Computed values

SbBr3 (P63/mmc) by HSE06+D3 -> magnetization M 0.00 μB per atom
Ca3La2Zn4Te3 (P-3m1) by r2SCAN -> density 5.18 g/cm3, cohesive energy Ec 3.34 eV atom⁻¹, electronic DOS g(EF) 0.424 per eV per atom
Na2MgHgSb2 (P-4m2) by r2SCAN -> magnetization M 0.00 μB per atom
Ti4Ag9Ga3 (P4/mmm) by r2SCAN+rVV10 -> V/N 16.3 A^3/atom